hexagonal MnPdP (P-62m), ++− spin pattern; HSE12s; theoretical E_g 0.00 eV
rhombohedral TaS2 (R-3m), at a pressure of 4 GPa; r2SCAN+D3(BJ); theoretical E_g 0.00 eV
tetragonal AgCuZnSiTe4 (I-4); AM05 (remark: doubtful: the gap is so narrow that the bands may be crossed or inverted); theoretical E_g 0.14 eV
cubic CoIrAl (F-43m); GGA-PBEsol; theoretical E_g 0.00 eV